DFT results

Calculations on the band of the Zn-C stretch of CH2 bonded to C and Zn (mixed with the Ga-O stretch of O bonded to Ga, In and Zn; one mode per cell) at the reacting site before the step O-H* + O-ZnEt* → (O)2Zn* + C2H6 (earlier: ZnEt2 binds at O-H and loses Et as C2H6) on a-InGaZnO4 with 6.9 surface OH sites per nm² (1.2 nm² surface cell) with DFT (PBEsol) (remark: not checked against measurements; one small patch, and a learned potential made the glass; rough, from few k-points) yield an in-plane IR intensity per cell (x + y) of 49 km/mol.
Calculations on the calcium–calcium complex (Ca_Al–Ca_Al) in wurtzite aluminium nitride (charge +1, spin 3/2, about C1 symmetry, nucleus: Ca with 5 N at 2.17 to 2.89 Å, part of the defect, 2.22 Å from the atom with the most spin) with PBEsol on HSE06 geometries (remark: the ground state is unsure; the isotropic part lacks core polarization) yield a ⁴³Ca Fermi contact coupling of 3.51 MHz and an anisotropic ⁴³Ca hyperfine constant b (A∥ = a + 2b) of -2.25 MHz.
With DD-r²SCAN, we obtain for lead on the aluminum site in corundum (aluminum(III) oxide) (net spin moment: 0 μB for charge +1, 1 μB for charge 0) a donor level (1+/0) above Ev of 5.23 eV and a donor level (1+/0) below Ec of 4.92 eV.
Calculations on vanadium on the gallium site in monoclinic gallium sesquioxide (charge +1, spin 1/2, on the Ga site with 6 O at a mean 2.00 Å, about Cs symmetry, nucleus: Ga with 4 O at 1.82 to 1.87 Å, 3.32 Å from the atom with the most spin, mean of 2 alike) with hybrid DFT (HSE06) (remark: the isotropic part lacks core polarization) yield a smallest-magnitude principal value of the ⁶⁹Ga hyperfine tensor of 42.5 MHz, an intermediate-magnitude principal value of the ⁶⁹Ga hyperfine tensor of 42.9 MHz and a ⁶⁹Ga A-tensor eigenvalue of largest magnitude of 49.3 MHz.
With HSE06 on r²SCAN geometries, we obtain for B-site-doped BAs (F-43m) with 5.7×10²⁰ Mg atoms per cm³ (1.56% of that sublattice) (non-SOC calculation, ordered array of neutral impurities, host at its undoped r2SCAN lattice constants) (remark: this method missed its lab check) a calculated Δ(EC − EV) of the pristine host with the same density p of jellium-compensated holes of -0.012 eV, a hole optical mass in the jellium-doped pure host at equal carrier density of 0.331 m₀ and an unscreened plasmon energy of the undoped host at matched hole density in a homogeneous neutralizing background of 1.54 eV.
With RPBE//r²SCAN+rVV10, we obtain for the reaction O-SiH2(NHtBu)* + OH → O-SiH(NHtBu)* + H2O (hydrogen abstraction by a radical; following O-H* + SiH2(NHtBu)2 → O-SiH2(NHtBu)* + tBuNH2; the grafted Si is bonded to one O of the surface) on α-cristobalite SiO2(101) with 4.9 single silanols per nm² (1.63 nm² cell) (remark: not checked against measurements) a reaction energy after byproduct desorption, relative to the separated reactants of -1.39 eV, an E(adsorbed products before desorption) − E(separated reactants) of -1.44 eV and an energy of desorption of the volatile reaction product of 0.05 eV.
With rev-vdW-DF2, we obtain for the reaction SiH3N(CH3)2* → N(CH3)2* + SiH3* on Si-terminated MnP-type RhSi(011) (axes b < a < c) precovered with 10.1 F per nm² (supercell area of 1.58 nm²) (remark: this method missed its lab check on clean surfaces' barriers; the surface itself rearranges; the layer rearranges into a lower form than its reference; it may split as it lands; the layer has a lower arrangement that the search missed; the barrier may be far too high, as the path may not begin at the reactant's lowest pose; counts from the reactant's rearranged layer; the top may be too high, as its layer is in a higher form than the reactant's; may include a further rebuilding of the surface; only an estimate, as no saddle converged; further bonds break past the saddle) an Ea from the adsorbed reactant of 0.32 eV.
With r²SCAN+rVV10//rev-vdW-DF2, we obtain for Al(CH3)3/Mo(110) with 2.3 acac nm⁻² preadsorbed (1.75 nm² cell, acac: acetylacetonate) (remark: the same calculation in rev-vdW-DF2 missed its lab check on clean surfaces; an adsorbed state may be short-lived; the layer has a lower arrangement that the search missed; the clean surface's cell may differ in width) a change in adsorption energy relative to the clean surface (positive = weaker binding) of 0.63 eV.
Calculations on N replacing O near the interface of an amorphous Al2O3 layer on amorphous In3GaZn2O8 (site with 2 Ga and 1 Zn neighbors in amorphous In3GaZn2O8, 2.4 Å away from interface 1) with HISS (remark: one site in one model; a metastable level in HSE06; the glass itself may hold the carrier; includes a wider rearrangement of the stack; not converged with the cell's size; the same calculation in HSE06 missed its lab check) yield a +4/+3 CTL referenced to the VBM of amorphous In3GaZn2O8 of 2.62 eV and a +2/+1 CTL referenced to the VBM of amorphous In3GaZn2O8 of 2.67 eV.
With r²SCAN+rVV10, we obtain for the etch step (*O)SiF3 + HF(g) → *OH + SiF4(g) (HF breaking the last Si-O back bond, with a neighbouring group of the surface as the proton's relay; once the site has reacted with 2 HF; the site also has a dative bond to *NH2) on amorphous Si2N2O with 1.7 × 10¹⁴ NH2/cm², 3.4 × 10¹⁴ OH/cm² and 3.4 × 10¹⁴ NH/cm² (at the Si whose 1.77 Å bond ruptures, initially bound to F at 1.64, 1.64 and 1.67 Å, N at 1.74 Å and O at 1.77 Å, lateral cell area 1.18 nm²) (remark: its edge-sharing tetrahedra may be unusually reactive; one patch of a glass that a learned potential made; one site of one small amorphous model; other bonds change too; the reference surface relaxed to a lower form; the surface is metastable, as it has a lower form) a bond length d_N–H in the product for the bond formed in the reaction of 1.02 Å and a bond length d_O–H in the product for the bond formed in the reaction of 1.00 Å.
Calculations on an O atom (bonded to 1 In and 3 Zn; 2.95 Å from the defect) at an O vacancy (charge 0; the missing O was bonded to 1 In and 3 Zn; nearest metals Zn at 1.5 Å, Zn at 1.7 Å, Zn at 1.8 Å, In at 2.8 Å and In at 2.9 Å) in amorphous ternary oxide containing indium and zinc in a mole ratio of 1 to 2 with DFT (r2SCAN) (remark: such values missed their lab check; a learned potential made the glass) yield a ¹⁷O C_Q of 1.25 MHz and an electric field gradient asymmetry parameter of 0.10.
With optB88-vdW//rev-vdW-DF2, we obtain for the formation of Al(CH3CH(CH2)CH3)(Cp)* and CH3CH(CH2)CH3* from Al(CH3CH(CH2)CH3)2(Cp)* on RuAl(110) terminated by both Al and Ru atoms (remark: this method puts whole depositions too far uphill; an adsorbate's ring lies on the surface, and has nearly left its metal) a ΔE of reaction with adsorbates at infinite separation of -0.08 eV.
With LAK on r²SCAN geometries, we obtain for a Ga atom (bonded to 5 O at 1.85 to 2.25 Å) in amorphous ternary oxide containing gallium and zinc in a mole ratio of 5 to 1 (no defects, quench #5) (remark: such values missed their lab check; a learned potential made the glass; the sign means little, as η is near 1) a NQCC C_Q for Ga-71 of 20.2 MHz.
With HISS, we obtain for interstitial H near the interface of Al2O3 on In0.5Ga0.5As(110) (8.0 Å into the In0.5Ga0.5As from interface 2, the lower (110) face of In0.5Ga0.5As against Al2O3, bonded to 1 As at charge +1, bonded to 1 Ga at charge -1) (remark: one site in one model; a metastable level in HSE06; the same calculation in HSE06 missed its lab check) a 0/-1 CTL relative to the In0.5Ga0.5As VBM of 0.57 eV.
Calculations on the zinc–nitrogen complex (Zn_In–N_O) in bixbyite diindium trioxide (charge -1, spin 1/2, on the In site with 6 O at a mean 2.19 Å, about C1 symmetry, nucleus: In with 1 N at 2.16 Å and 5 O at 2.18 to 2.24 Å, 2.16 Å from the atom with the most spin) with r²SCAN on HSE06 geometries yield a Voronoi spin population of the atom of -0.005 electrons.
With r²SCAN+rVV10, we obtain for RuCp2 adsorbed on bare diamond(100), with symmetric dimers (2×1) (coverage 0.99 per nm², reacted: split into RuC10H8 (on C) and 2 × H (on C), 2 C-H bonds opened) (remark: this method missed its lab check; other products may be lower) a reactive adsorption energy relative to the gas-phase molecule (negative = exothermic) of -6.85 eV.